Simulation summary

At the r²SCAN+U level, CoNb2O6 (Pbcn, No. 60) shows an electron density of states mass of 2.9 m_e, an effective density of conduction states at 300 K of 1.2e+20 per cm³, a distance to the next conduction band of its spin of 0.00 eV, a distance to the conduction bottom of the other spin of 0.23 eV, a hole mass of 5.2 m_e and a hole density of states mass of 2.5 m_e. At the r²SCAN+rVV10 level, Rb5InI6 (C2/m, No. 12) shows an electron density of states mass of 1.3 m_e, an effective density of conduction states at 300 K of 3.6e+19 per cm³, a distance to the next conduction band of 0.24 eV, a hole mass of 5.4 m_e, a hole density of states mass of 6.1 m_e and an effective density of valence states at 300 K of 3.8e+20 per cm³. At the r²SCAN+U level, Na2MnPd2O6 (C2/m, No. 12) shows an electron density of states mass of 2.5 m_e, an effective density of conduction states at 300 K of 1e+20 per cm³, a distance to the next conduction band of its spin of 0.06 eV, a hole mass of 7.7 m_e, a hole density of states mass of 10 m_e and an effective density of valence states at 300 K of 8.5e+20 per cm³. At the r2SCAN level, Sr3Cu2Cd2As4 (P-3m1, No. 164) shows an electron density of states mass of 0.33 m_e, an effective density of conduction states at 300 K of 4.8e+18 per cm³, a distance to the next conduction band of 0.19 eV, a hole mass of 0.28 m_e, a hole density of states mass of 0.63 m_e and an effective density of valence states at 300 K of 1.3e+19 per cm³. At the r²SCAN+rVV10 level, C6H8BrN (Pnma, No. 62) shows an electron density of states mass of 12 m_e, an effective density of conduction states at 300 K of 1e+21 per cm³, a distance to the next conduction band of 0.00 eV, a hole mass of 35 m_e, a hole density of states mass of 30 m_e and an effective density of valence states at 300 K of 4.1e+21 per cm³. At the r²SCAN+rVV10 level, NaPaCl5 (C2/c, No. 15) shows an electron density of states mass of 21 m_e, an effective density of conduction states at 300 K of 2.4e+21 per cm³, a distance to the next conduction band of its spin of 0.16 eV, a hole density of states mass of 31 m_e, an effective density of valence states at 300 K of 4.4e+21 per cm³ and a distance to the next valence band of its spin of 2.84 eV. According to r²SCAN+rVV10, TlGaZrCl6 (P-31c, No. 163) has an electron density of states mass of 7.9 m_e, an effective density of conduction states at 300 K of 5.6e+20 per cm³, a distance to the next conduction band of 0.00 eV, a hole mass of 3.9 m_e, a hole density of states mass of 2.9 m_e and an effective density of valence states at 300 K of 1.2e+20 per cm³. At the r2SCAN level, Ca2CeZrP4 (P2/m, No. 10) shows an electron density of states mass of 0.47 m_e, an effective density of conduction states at 300 K of 8.1e+18 per cm³, a distance to the next conduction band of 0.02 eV, a hole mass of 0.63 m_e, a hole density of states mass of 1.0 m_e and an effective density of valence states at 300 K of 2.5e+19 per cm³. According to r2SCAN, Ba3WN4 (Pnma) has an electron density of states mass of 1.9 m_e, an effective density of conduction states at 300 K of 6.7e+19 per cm³, a distance to the next conduction band of 0.00 eV, a hole mass of 3.4 m_e, a hole density of states mass of 4.7 m_e and an effective density of valence states at 300 K of 2.6e+20 per cm³. At the r²SCAN+U+rVV10 level, C6H20CuNiO16 (P-1, No. 2) shows an electron density of states mass of 13 m_e, an effective density of conduction states at 300 K of 1.2e+21 per cm³, a distance to the next conduction band of its spin of 1.94 eV, a distance to the conduction bottom of the other spin of 2.53 eV, a hole mass of 22 m_e and a hole density of states mass of 7.7 m_e. At the r2SCAN level, Ra2LaNbO6 (C2/m, No. 12) shows an electron density of states mass of 1.4 m_e, an effective density of conduction states at 300 K of 3.9e+19 per cm³, a distance to the next conduction band of 0.73 eV, a hole mass of 3.3 m_e, a hole density of states mass of 9.7 m_e and an effective density of valence states at 300 K of 7.6e+20 per cm³. According to r2SCAN, tetragonal Lu2Ge2O7 has an electron density of states mass of 0.42 m_e, an effective density of conduction states at 300 K of 6.7e+18 per cm³, a distance to the next conduction band of 1.16 eV, a hole mass of 9.5 m_e, a hole density of states mass of 11 m_e and an effective density of valence states at 300 K of 8.8e+20 per cm³. At the r²SCAN+rVV10 level, Na3La2NpTe6 (C2/m) shows an electron density of states mass of 1.2 m_e, an effective density of conduction states at 300 K of 3.5e+19 per cm³, a distance to the next conduction band of its spin of 0.00 eV, a hole mass of 3.3 m_e, a hole density of states mass of 3.0 m_e and an effective density of valence states at 300 K of 1.3e+20 per cm³. At the r²SCAN+rVV10 level, ordered Cs0.5Rb1.5CuAs (Pm, No. 6) shows an electron density of states mass of 0.39 m_e, an effective density of conduction states at 300 K of 6.1e+18 per cm³, a distance to the next conduction band of 0.33 eV, a hole mass of 2.4 m_e, a hole density of states mass of 2.1 m_e and an effective density of valence states at 300 K of 7.4e+19 per cm³. At the r²SCAN+rVV10 level, C6H10NNaO9S (P-1) shows an electron density of states mass of 15 m_e, an effective density of conduction states at 300 K of 1.5e+21 per cm³, a distance to the next conduction band of 0.01 eV, a hole mass of 15 m_e, a hole density of states mass of 10 m_e and an effective density of valence states at 300 K of 7.9e+20 per cm³. At the r²SCAN+rVV10 level, SrBi2S4 (R-3m, No. 166) shows an electron density of states mass of 0.79 m_e, an effective density of conduction states at 300 K of 1.8e+19 per cm³, a distance to the next conduction band of 0.24 eV, a hole mass of 1.3 m_e, a hole density of states mass of 1.4 m_e and an effective density of valence states at 300 K of 4.2e+19 per cm³.